Calculated properties

1. substrate-free ZrO<sub>2</sub> film with a thickness of 3 cation layers, cut parallel to the (100) plane of the polar Pca21 crystal, bare slab, polar direction along c: HSE06 on r2SCAN+rVV10 geometries (remark: not checked against measurements) energy of the crystal that it was cut from relative to the bulk monoclinic (P21/c) phase 62.7 meV per cation
2. substrate-free HfO<sub>2</sub> film with a thickness of 8 cation layers, cut parallel to the (011) plane of the polar Pca21 crystal, bulk polarization along c, pristine surfaces, named by the polarization of the unrelaxed slab: HSE06 on r2SCAN+rVV10 geometries (remark: not checked against measurements) energy of the crystal that it was cut from relative to the bulk monoclinic (P21/c) phase 72.4 meV per cation
3. substrate-free Hf<sub>0.5</sub>Zr<sub>0.5</sub>O<sub>2</sub> film with a thickness of 8 cation layers, cut parallel to the (011) plane of the polar Pca21 crystal, polar c axis, layer-by-layer Hf/Zr ordering, 3 adsorbed NH<sub>3</sub> per face per 37 Å² surface unit cell: r2SCAN+rVV10 (remark: not checked against measurements) energy of the crystal that it was cut from relative to the bulk monoclinic (P21/c) phase 38.7 meV per cation